Simulation summary

crystal	space group	functional	density of states within about 0.4 eV of the Fermi level [states/eV per atom]
Ta4Nb3	P6/mmm	TM	0.964